With r2SCAN+rVV10, we obtain for the tantalum palladium telluride Ta<sub>4</sub>Pd<sub>3</sub>Te<sub>16</sub> [C2/m, monoclinic] an imaginary part of the interband dielectric function at 0.5 eV of 35, an imaginary part of the interband dielectric function at 0.75 eV of 35, an imaginary part of the interband dielectric function at 1 eV of 29, an imaginary part of the interband dielectric function at 1.25 eV of 19, an imaginary part of the interband dielectric function at 1.5 eV of 20 and an imaginary part of the interband dielectric function at 2 eV of 14.